Simulation summary

Formula; Symmetry; System; Theory; Remark; Result
Ti5WGe2Si2; Cmmm; (010) surface, 6.5 Å film; DFT-r2SCAN; -; theoretical bandgap energy 0.00 eV
hexagonal ScRh3B4; P63/m; neutral V_B defect (8-fold site), 32-site supercell, all Δμ = 0 relative to the elemental phases; r2SCAN+SOC; doubtful: it includes the strain energy of another functional's geometry; defect formation enthalpy ΔHf 2.01 eV
tetragonal Zr2N2O; I4/mmm; (100)-oriented surface, 10.0 Å slab; DFT-PBEsol; -; specific surface energy 1.12 J/m2
orthorhombic CaW2B6; Immm; -; HISS; -; average DOS within approximately ±0.4 eV of the Fermi level 0.224 states/eV per atom
monoclinic TaCoTe2; P21/c; P_Te defect (5-fold site), substituted fraction x = 1/16; rVV10; -; energy of substitution -0.35 eV
FeCoNi4; P3m1; -; DFT-HSE06; -; ΔEf -0.07 eV/atom
tetragonal InSn2Se4; I-42d; (110)-oriented surface, 10.4 Å slab; DFT-PBEsol; -; average DOS within approximately ±0.2 eV of the Fermi level 0.380 states/eV per atom
Hf4SbAs2P; P-6m2; Bi substituting for Sb, 1 in 4; mBEEF; -; average DOS within approximately ±0.4 eV of the Fermi level 0.268 states/eV per atom
rhombohedral Y8PtSe3S4; R-3m; neutral B_i defect, 32-site supercell, all Δμ = 0 relative to the elemental phases; DFT-PBEsol; -; defect formation enthalpy ΔHf 2.52 eV
Au5CuSn6; P-31m; (11-20) surface, 7.4 Å film; MACE-MPA-0 (machine-learned potential); -; specific surface energy 0.49 J/m2
trigonal Hf2CrN3; P-3m1; Al_Cr defect, substituted fraction x = 1/8; DFT-r2SCAN; -; "a 3.144 angstrom; cell length c 14.93 angstrom; avg. dopant–NN distance (6 neighbors) 2.084 angstrom; volumetric strain based on volume per atom -0.140 %"
orthorhombic Ag2S; Cmcm; Pb_Ag defect (6-fold site), substituted fraction x = 1/16; optB88-vdW; doubtful: it includes the strain energy of another functional's geometry; energy of substitution 0.51 eV
orthorhombic Ag2HgSeI2; Cmc21; -; mBJ; -; me* 0.36 m0
MnFe5Pd2; Pmmm; neutral Pd vacancy, 32-atom cell, from the pure elements; DFT-r2SCAN; -; defect formation enthalpy ΔHf 1.80 eV
tetragonal TaCo3; I4/mmm; (100)-oriented surface, 3.6 Å slab; DFT-HSE06; -; "average DOS within approximately ±0.2 eV of the Fermi level 0.318 states/eV per atom; spin polarization near the Fermi level 29.97 %; largest local magnetic moment (spin contribution) 1.836 μ_B"
tetragonal TiWMo2Si8; P4/mmm; neutral V_W defect, 48-site supercell, all Δμ = 0 relative to the elemental phases; DFT-r2SCAN; -; defect formation enthalpy ΔHf 4.07 eV